Calculated properties

At the rev-vdW-DF2 level, tetragonal Hf₄ZnGa(101) [P4/mcc, no. 124] (6.1 Å thick layer) shows a work function of 3.9 eV.
According to DFT-PBEsol, orthorhombic Y₇Ni₂Se₂ [Imm2, no. 44] has a volume of 24 Å³ per atom.
At the r2SCAN+SOC level, a neutral Zr vacancy in ZrAsS [C2/m] (30-atom cell, from the pure elements) (remark: doubtful: it includes the strain energy of another functional's geometry) shows a formation energy of 6.5 eV.
At the N12-SX level, tetragonal YScIn₂N₄(100) [I4̄m2, no. 119] (7.1 Å thick layer) shows a calculated smallest direct gap of 2.054 eV.
Experiment gives CdO (Fm-3m) a mean surface energy of 0.5 J/m² (rough surface enthalpy from heat of dissolution of powder, heat of solution calorimetry). At the hybrid DFT (HSE06) level, tetragonal cadmium oxide(101) [I4/m, no. 87] (10.4 Å thick layer) shows a surface energy of 0.5 J/m².
According to SCAN+rVV10, trigonal Cs₂MgCrH₆ [P3̄m1, no. 164] has a magnetic moment of 0.2 μB per atom.
At the DFT-PBEsol level, the (10-10) surface of MnAl6Si2 [P-62m] (5.9 Å film) shows a magnetic moment of 0.1 μB per atom.
At the v2-sregTM level, W_Pd in tetragonal TaPd [P4/nmm, no. 129] (12.5% W substitution) shows a density of states within about 0.4 eV of the Fermi level of 0.655 states/eV per atom.
According to hybrid DFT (HSE06), orthorhombic Ni₃PtAg₅ [Imm2, no. 44] has a calculated band gap of 0.0 eV.
At the DFT (r2SCAN) level, Lu_Y (next to 6 Te) in orthorhombic Y₅PtTe₄ [Fmmm, no. 69] (1 in every 15 substituted) (remark: doubtful: the cell, or its vacuum, may be too small for this result) shows a mean distance from the doped site to its 6 nearest neighbours of 3.063 Å.
According to r2SCAN+SOC, C_N in tetragonal Ba₂PdCuN [P4/mmm, no. 123] (1 in every 6 substituted) has a substitution energy of 2.1 eV.
At the r2SCAN+SOC level, neutral Al_Ga in tetragonal ordered SrGa₀.₅Al₃.₅ [P4̄m2, no. 115] (40 atoms per supercell) shows a density of states within about 0.4 eV of the Fermi level of 0.238 states/eV per atom.